compound  space group  system  theory  result
PtInSn  F4̄3m  +3.6% strain applied along the [001] axis  GGA-PBEsol  N(E) within ~0.2 eV of EF 0.320 states/eV per atom; mean carrier speed at the Fermi energy 10.15 10⁵ m/s; strain energy 8.100 meV per atom; uniaxial stress (tension positive) 3.237 GPa
B11 TiCu  -  -  SCAN  N(E) within ~0.2 eV of EF 0.557 states/eV per atom; mean carrier speed at the Fermi energy 3.882 10⁵ m/s
ordered Zr₀.₂₅Ti₀.₇₅Si₀.₇₅Ge₀.₂₅  Pm  biaxially strained by +0.75% in the (010) plane  r²SCAN  N(E) within ~0.2 eV of EF 0.279 states/eV per atom
WGe₂  I4/mmm  -  PW91  N(E) within ~0.2 eV of EF 0.279 states/eV per atom; mean carrier speed at the Fermi energy 4.613 10⁵ m/s
Fe₆GaSn  P4/mmm  under +2.25% shear between [100] and [001]  LDA  N(E) within ~0.2 eV of EF 0.535 states/eV per atom; spin polarisation near the Fermi level -55.16 %; largest atomic spin magnetic moment 2.372 Bohr magnetons
InAuSb2  P3m1  -  GGA-PBEsol  N(E) within ~0.2 eV of EF 0.524 states/eV per atom; mean carrier speed at the Fermi energy 6.549 10⁵ m/s
rock-salt AlP  -  -  GGA-PBE  N(E) within ~0.2 eV of EF 0.326 states/eV per atom; mean carrier speed at the Fermi energy 6.542 10⁵ m/s
WRuIrCo  Pmmm  +0.75% uniaxial strain along [100]  GGA-PBE  N(E) within ~0.2 eV of EF 0.520 states/eV per atom; mean carrier speed at the Fermi energy 4.739 10⁵ m/s
WTiS3Te  P3m1  -  PBE+D3(BJ)  N(E) within ~0.2 eV of EF 0.595 states/eV per atom; largest atomic spin magnetic moment 0.213 Bohr magnetons
ordered Ta₀.₇₅Nb₀.₂₅C  R3̄m  -  GGA-PBE  N(E) within ~0.2 eV of EF 0.333 states/eV per atom
ZrNbB₄  P6/mmm  at the lattice parameters of TiNbB₄  LAK  N(E) within ~0.2 eV of EF 0.202 states/eV per atom
NiCu₃  C2/m  -  GGA-PBE  N(E) within ~0.2 eV of EF 0.518 states/eV per atom; mean carrier speed at the Fermi energy 5.031 10⁵ m/s
NaCsNbSe2  P3m1  -  GGA-PBE  N(E) within ~0.2 eV of EF 0.553 states/eV per atom
NbSeS  -  2D form  GGA-PBEsol  N(E) within ~0.2 eV of EF 0.887 states/eV per atom
VSiC₂  P6₃mc  -  r²SCAN  N(E) within ~0.2 eV of EF 0.468 states/eV per atom
NiAgCu2In2  P-6m2  at 4.5 GPa  rSCAN  N(E) within ~0.2 eV of EF 0.300 states/eV per atom
Ag2Bi  R-3m  -  GGA-PBE  N(E) within ~0.2 eV of EF 0.308 states/eV per atom; mean carrier speed at the Fermi energy 10.80 10⁵ m/s
NbSTe  P63mc  -  rev-vdW-DF2  N(E) within ~0.2 eV of EF 1.114 states/eV per atom
ordered Hf₀.₂₅Zr₀.₇₅C  P4/mmm  -  GGA-PBE  N(E) within ~0.2 eV of EF 0.144 states/eV per atom
Ti₃Nb₃C₄  P3̄m1  -  GGA-PBE  N(E) within ~0.2 eV of EF 0.466 states/eV per atom
Sr₂RuNbO₆  I4/m  -  GGA-PBE  N(E) within ~0.2 eV of EF 0.336 states/eV per atom; spin polarisation near the Fermi level -87.73 %; largest atomic spin magnetic moment 0.601 Bohr magnetons
Ag₄InGe  P6̄m2  -  GGA-PBE  N(E) within ~0.2 eV of EF 0.335 states/eV per atom
Re3Al  Cmcm  -  SCAN  N(E) within ~0.2 eV of EF 0.668 states/eV per atom
HfPtSi₂  Pmc2₁  (010) in-plane biaxial strain of -3.6%, no out-of-plane cell relaxation  PBE+SOC  N(E) within ~0.2 eV of EF 0.473 states/eV per atom